DFT results

Calculations on Si host + 2 N + 1 H (q = +1, config. 016200) with DFT (r2SCAN) yield an energy relative to the starting structure of -1.25 eV.